crystal; symmetry; theory; formation energy [eV per atom]
KAuSe2; Immm; DFT-r2SCAN; -0.61